Calculated properties

Task: estimate the VASP (PBE) result for 2H-BN (thickness 10 µm, doping 2e15 cm⁻³).
Answer: breakdown voltage (BV) 4360 V, electron drift velocity at the onset of breakdown 1.50 10⁷ cm/s and minimum hole energy for impact ionisation 7.24 eV

Q: What does HSE06 hybrid DFT give for As/CN/P-terminated Ge(111) (1:1:1 ratio)?
A: The ionisation energy is 7.04 eV and the EA is 6.29 eV.

Task: estimate the HSE06 hybrid DFT result for Mo₃ZnS₄ (space group P1).
Answer: calculated band gap 1.60 eV

Task: estimate the r2SCAN meta-GGA result for the PtLu₂Li(111) surface (space group Fm3̄m) (another termination).
Answer: work function 2.67 eV

Task: estimate the r2SCAN+rVV10 result for Cs2HfCl6 (space group Fm-3m).
Answer: volume 30.3 Å^3/atom

Q: What does HSE06 hybrid DFT give for NdPS (space group Pnma) (remark: 4f levels left out)?
A: The calculated band gap is 0.76 eV.

Q: What does RPBE harmonic vibrations give for Au₃Pd/Pd/Pt(111) (ε = −1%, T = 150 °C)?
A: The ν_M–CO (atop) is 396 cm⁻¹ and the C–O stretching mode of atop-bound CO is 2060 cm⁻¹.

Q: What does r2SCAN meta-GGA give for HgPtBa₂ (space group Fm3̄m)?
A: The ΔE_f is -0.63 eV atom⁻¹.

Task: estimate the r2SCAN meta-GGA result for brannerite-type zinc metavanadate (space group C2/m).
Answer: magnetization M 0.00 Bohr magnetons per atom

Q: What does r2SCAN meta-GGA give for α-quartz SiO₂ with 2 extra B and 3 extra O (charge state −2, configuration 186583)?
A: The energy difference ΔE with respect to the starting configuration is -1.63 eV.

Task: estimate the r2SCAN meta-GGA result for Cu₄PdAc (space group Cmmm).
Answer: magnetization M 0.00 Bohr magnetons per atom

Q: What does VASP (PBEsol with hybrid band edges) give for ZnTe grown in a hydrogen ambient (10^−1 bar, 1000 °C, anion share 0.23) with As at a doping level of 10^18.1 cm⁻³ and given a post-growth anneal at 500 °C (remark: in holes, at the solubility limit)?
A: The doping limit in cm⁻³ (log10) is 19.52.

Task: estimate the r2SCAN meta-GGA result for Ca₃SrO₄ (space group I4/mmm).
Answer: calculated band gap 3.97 eV

Task: estimate the r2SCAN, against HSE06's band edges result for Te on I's site in CuI (space group R3m).
Answer: acceptor ionization energy ΔE_A from the valence band edge 1.04 eV and energy separation between the deepest defect level and the nearest band edge 1.04 eV

Task: estimate the Quantum ESPRESSO (PBE, equivalent core) result for the HO–Si(NH)–O–Si–CCH dimer on a surface strained by +1.5%.
Answer: shift of the oxygen 1s core level 0.34 eV and shift in 2p binding energy of the Si atom on the right 1.47 eV

Task: estimate the DFT (PBE) result for GaZrCu₂ (space group Fm3̄m).
Answer: mass per unit volume 7.88 g/cm3, energy relative to competing phases 41 meV per atom, cohesive energy (E_coh) 4.27 eV atom⁻¹ and electronic density of states at the Fermi level N(E_F) 0.31 per eV per atom